| Crystal | Symmetry | System | Functional | Remark | Result |
|---|---|---|---|---|---|
| B2 sodium chloride | - | - | LDA | - | harmonic mean of the directional hole effective masses 1.100 m_e |
| YGa3Al4N8 | #6 | - | LDA | - | harmonic mean of the directional hole effective masses 2.550 m_e |
| Pb3SnTi2O9 | #8 | uniaxially strained by -1% along [010] | LDA+U | doubtful: the cell may not be fully relaxed | harmonic mean of the directional hole effective masses 0.565 m_e |
| ordered ZnS0.5Se0.5 | #8 | +1.8% shear deformation between [001] and [010] | PBEsol | - | harmonic mean of the directional hole effective masses 0.359 m_e; strain energy per atom 0.619 meV/atom; shear stress component 0.535 GPa |
| defect chalcopyrite cadmium thioaluminate | #82 | under an applied pressure of 6 GPa | TASK | - | harmonic mean of the directional hole effective masses 0.583 m_e |
| Sc2InAl2N5 | R-3m | - | PBE | - | harmonic mean of the directional hole effective masses 0.637 m_e; shear modulus (VRH average) 125.5 GPa; aggregate Young's modulus Y (VRH) 311.9 GPa; elastic stiffness coefficient c11 395.4 GPa; elastic stiffness coefficient c12 125.6 GPa |
| cubic cesium germanium bromide | - | - | PBEsol | - | harmonic mean of the directional hole effective masses 0.038 m_e |
| ordered Hf0.5Zr0.5O2 | #7 | (001)-plane biaxial strain: -3% | BLYP | doubtful | harmonic mean of the directional hole effective masses 1.681 m_e |
| Sc3AlO6 | #148 | - | r2SCAN | doubtful | harmonic mean of the directional hole effective masses 2.723 m_e |
| ordered BaZr0.5Ti0.5O3 | #38 | +2.25% shear deformation between [010] and [100] | LDA | doubtful | harmonic mean of the directional hole effective masses 1.183 m_e |
| MgCdS2 | R3m | - | PBE | - | harmonic mean of the directional hole effective masses 0.473 m_e |
| sodium lanthanum sulfide | #166 | lattice parameters set to NaLuS2 values | PBEsol | - | harmonic mean of the directional hole effective masses 0.716 m_e |
| ordered Mg0.2Cd0.8O | #160 | - | rSCAN | - | harmonic mean of the directional hole effective masses 0.337 m_e |
| ordered Y3Sc0.5Ga0.5N4 | #12 | - | WC | doubtful: the gap is so narrow that the bands may be inverted | harmonic mean of the directional hole effective masses 0.417 m_e |
| GaFe3O6 | #146 | - | PBE | doubtful | harmonic mean of the directional hole effective masses 1.649 m_e |
| rubidium tantalate | #38 | - | r2SCAN | doubtful | harmonic mean of the directional hole effective masses 1.490 m_e |
| germanium monosulfide | - | 2D sheet | r2SCAN | - | harmonic mean of the directional hole effective masses 0.635 m_e |
| SnSi5C6 | #156 | (0001)-plane biaxial strain: +2.4% | GLLB-SC | - | harmonic mean of the directional hole effective masses 0.712 m_e |
| SnSi3C4 | Pmm2 | - | PBEsol | - | harmonic mean of the directional hole effective masses 0.612 m_e; shear modulus (VRH average) 150.3 GPa; aggregate Young's modulus Y (VRH) 359.4 GPa; Poisson's ratio (Voigt–Reuss–Hill average) 0.195; empirical-model Hv 22.70 GPa |
| ordered PbS0.5Se0.25Te0.25 | #6 | - | optB88-vdW | - | harmonic mean of the directional hole effective masses 0.252 m_e; shear modulus (VRH average) 14.26 GPa; aggregate Young's modulus Y (VRH) 37.24 GPa; Poisson's ratio (Voigt–Reuss–Hill average) 0.306 |
| Cu2InScO4 | P-3m1 | - | GLLB-SC | doubtful | harmonic mean of the directional hole effective masses 2.688 m_e |
| ordered Zn3Ga0.5Al1.5O6 | #8 | - | PBE+D4 | - | harmonic mean of the directional hole effective masses 1.173 m_e |
| TaVO5 | #10 | under an applied pressure of 15 GPa | PBEsol | - | harmonic mean of the directional hole effective masses 2.147 m_e |
| Sn2ZrGeO8 | Pmm2 | - | AM05 | - | harmonic mean of the directional hole effective masses 1.695 m_e |
| ordered SrHf0.5Ti0.5O3 | #25 | - | r2SCAN+rVV10 | doubtful | harmonic mean of the directional hole effective masses 1.271 m_e |
| Y2GeSiO7 | #8 | +3% [001] uniaxial strain, lateral dimensions fixed | LDA | doubtful | harmonic mean of the directional hole effective masses 3.348 m_e |
| HfPtSi | #216 | - | PBEsol | - | harmonic mean of the directional hole effective masses 0.421 m_e |
| titanium orthosilicate | #3 | (001)-plane biaxial strain: +2.4% | PBE | doubtful | harmonic mean of the directional hole effective masses 2.019 m_e |
| GeSSe | #156 | - | r2SCAN+D3(BJ)-ATM | doubtful | harmonic mean of the directional hole effective masses 0.540 m_e |
| ordered GaP0.4As0.6 | #119 | (001)-plane biaxial strain: -1.6% | PBE | - | harmonic mean of the directional hole effective masses 0.101 m_e; strain energy per atom 4.376 meV/atom; mean in-plane stress (negative in compression) -1.970 GPa |
| rhombohedral BaTiO3 | R3m | - | WC | - | harmonic mean of the directional hole effective masses 1.558 m_e |
| ordered Si0.75Ge0.25O2 | #47 | uniaxially strained by +1% along [100] | PBEsol | - | harmonic mean of the directional hole effective masses 1.231 m_e; strain energy per atom 1.313 meV/atom; uniaxial tensile stress (negative in compression) 5.304 GPa |